| compound | space group | theory | formation enthalpy [eV atom⁻¹] |
|---|---|---|---|
| La₄As₃Te | Pm-3m | DFT (r2SCAN) | -1.84 |
| ThK₂As₂O₆ | R-3m | r²SCANh | -2.27 |
| Li2ZnGe | P63/mmc | r²SCAN+rVV10 | -0.38 |
| LaOS | C2/m | r²SCAN+rVV10 | -2.91 |
| Sn₃InCo₄Pa₄ | P-43m | DFT (r2SCAN) | -0.31 |
| RhBaFrH₆ | F-43m | DFT (r2SCAN) | -0.48 |
| ZnIr₂Ta | Fm-3m | DFT-PBE | -0.42 |
| SeIBr2 | Imm2 | r²SCAN+rVV10 | 0.00 |
| PuSrCl₄ | C2/c | r²SCAN+rVV10 | -2.64 |
| Be₄ZnS₅ | Cm | hybrid DFT (HSE06) | -1.13 |
| YAcSe2 | R3m | DFT (r2SCAN) | -2.04 |
| ordered MnCu₂In₀.₅Al₀.₅ | R-3m | DFT (r2SCAN) | -0.13 |
| NiCrB₃ | Cmcm | DFT (r2SCAN) | -0.31 |
| RuMg₂H₆ | P-3 | DFT (r2SCAN) | -0.29 |
| BiPbO₂I | I4mm | r²SCAN+rVV10 | -1.25 |
| AlHg₂Mg₂ | P3 | DFT (r2SCAN) | -0.16 |